Formula; Symmetry; Method; Lowest ω_opt(Γ) (< 0 if imaginary) [cm-1]
Li1 Pt5; #12; MACE-MPA-0 (machine-learned potential); 61.38